Simulation summary

Crystal & Method & Remark & Vibrational thermal conductivity at 300 K [W/(m K)] \\
\hline
Fe65Hf20Co9Si6 metallic glass & r²SCAN & a learned potential made the glass; this method failed its lab check & 0.56 \\
Co78P16Fe6 metallic glass & r²SCAN & a learned potential made the glass; this method failed its lab check & 0.92 \\
amorphous Co82B13Fe5 & r²SCAN & a learned potential made the glass; this method failed its lab check & 0.99 \\
Fe75P15C10 metallic glass & r²SCAN & a learned potential made the glass; this method failed its lab check & 0.82 \\
amorphous Co75Hf19Ga6 & r²SCAN & a learned potential made the glass; this method failed its lab check & 0.63 \\
Fe50Ta50 metallic glass & r²SCAN & a learned potential made the glass; this method failed its lab check & 0.46 \\
amorphous Fe56Co27B17 & r²SCAN & a learned potential made the glass; this method failed its lab check & 0.90 \\
Fe74P16Ti10 metallic glass & r²SCAN & a learned potential made the glass; this method failed its lab check & 0.87 \\
Ni75P25 metallic glass & r²SCAN & a learned potential made the glass; this method failed its lab check & 0.83 \\
Co63Ni23Hf14 metallic glass & r²SCAN & a learned potential made the glass; some cells are partly ordered; this method failed its lab check & 0.70 \\
Co57Ni27B16 metallic glass & r²SCAN & a learned potential made the glass; some cells are partly ordered; this method failed its lab check & 0.93 \\
Fe37Ni36B12Si10Cr5 metallic glass & r²SCAN & a learned potential made the glass; some cells are partly ordered; this method failed its lab check & 0.88 \\
amorphous Fe86P14 & r²SCAN & a learned potential made the glass; some cells are partly ordered; this method failed its lab check & 0.92 \\
Fe44Co37Nb12Si7 metallic glass & r²SCAN & a learned potential made the glass; some cells are partly ordered; this method failed its lab check & 0.86 \\
Co67B16Si12Fe5 metallic glass & r²SCAN & a learned potential made the glass; this method failed its lab check & 0.90 \\
amorphous Fe72Si15Zr13 & r²SCAN & a learned potential made the glass; this method failed its lab check & 0.74 \\